| Formula | Space group | Method | Magnetization M [μB/atom] |
|---|---|---|---|
| NiHf3S6 | R3 | DFT (r2SCAN) | 0.0 |
| Sc4Co7Sb4 | P-43m | DFT (r2SCAN) | 0.4 |
| Ag₇NiAl₈Te₁₅I | P1, triclinic | DFT (r2SCAN) | 0.0 |
| Mg₃₂V₇MoO₄₀ | P2/m, monoclinic | r²SCAN+U | 0.3 |